First-principles data

a regular O atom near the interface of amorphous Al2O3 on amorphous InGaZnO4, 2.0 Å into the amorphous Al2O3 from interface 1, total charge +1, reaction: O-H → H on another O, sought towards the channel's middle by HISS (remark: one path at one site in one model; not checked against measurements) -> forward barrier 0.15 eV, reverse barrier 0.48 eV, reaction energy (final less initial state) -0.32 eV
amorphous Ga2O3, O atom (bonded to 3 Ga; to 4 Ga without the defect; 2.93 Å from the defect) at an O vacancy (charge +2; the missing O was bonded to 3 Ga; nearest metals Ga at 2.4 Å, Ga at 2.4 Å, Ga at 3.0 Å, Ga at 3.2 Å and Ga at 3.5 Å) by r2SCAN (remark: not checked against measurements; a learned potential made the glass; includes a lasting rearrangement of the glass; without the cell's charged background, about 0.2 eV higher per unit of positive charge; with the core hole its sign may differ) -> initial-state O 1s binding-energy shift (relative to its element's mean in the defect-free film) 0.34 eV, initial-state O 1s binding-energy shift (relative to the same atom without the defect) -0.07 eV
orthorhombic Ba3Sn5 (Cmcm), r2SCAN structure, axes b < a < c by LAK + Boltzmann transport with a constant mean free path (remark: the same calculation in r2SCAN missed its lab check) -> apparent carrier density from the size of the mean Hall coefficient at 295 K 1.70 ×10²² cm⁻³, Hall mobility at 295 K per nm of mean free path 0.903 cm²/(V s)
orthorhombic lutetium monosilicide (Cmcm), 0.2 at.% excess Si by RPBE + transition-state theory with r2SCAN vibrations (remark: the same calculation in r2SCAN missed its lab check on diffusion in compounds; a lower path may exist) -> Arrhenius activation energy at 300 °C of the net-transport (not tracer) diffusivity of Lu (along a) 1.97 eV, log10 of the net-transport (not tracer) diffusivity of Lu in cm²/s at 100 °C (along a) -32.3, log10 of the net-transport (not tracer) diffusivity of Lu in cm²/s at 300 °C (along a) -23.0, log10 of the net-transport (not tracer) diffusivity of Lu in cm²/s at 400 °C (along a) -20.4
zinc-blende ZnS (F-43m), point defect Va_S, in its lowest form at each charge by HSE06 (remark: not checked against measurements) -> change in formation energy at a hydrostatic volume change of -1.5% (charge 0) -138 meV, change in formation energy at a hydrostatic volume change of +1.5% (charge 0) 119 meV, change in formation energy at -2% biaxial strain in the (001) plane in the most favourable orientation (charge 0) -163 meV, change in formation energy at +2% biaxial strain in the (001) plane in the most favourable orientation (charge 0) 120 meV, change in formation energy at -1% strain under uniaxial stress along [110] in the most favourable orientation (charge 0) -58 meV, change in formation energy at +1% strain under uniaxial stress along [110] in the most favourable orientation (charge 0) 12 meV
cubic IrAl (Pm-3m), free-standing 1.06 nm thick (110) film, 5 atomic layers, with 7.9 Cl atoms/nm² adsorbed in an ordered layer on the top face by PBEsol + non-self-consistent spin-orbit coupling on rescaled r2SCAN geometries -> density of states at the Fermi level (per atom of the conductor) 0.305 states/(eV atom)
HCN on Ru(10-15) by RPBE//rev-vdW-DF2 (remark: the same calculation in rev-vdW-DF2 missed its lab check) -> adsorption energy (negative if bound) -1.76 eV, formation energy (against CH4(g), NH3(g) and H2(g)) 1.44 eV
Al occupying one Ti site in a stack of orthorhombic-phase Hf0.5Zr0.5O2 between (111)-oriented TiN electrodes, in the electrode's outer plane at interface 1, at a site bonded to 3 N + 1 O + 1 Zr, 6.3×10¹³ per cm² by LAK (remark: one site in one model; includes another atom's leaving its site; far spins add noise; not checked against measurements) -> formation energy at the electrode's Fermi level (against fcc Al and hcp Ti) 1.28 eV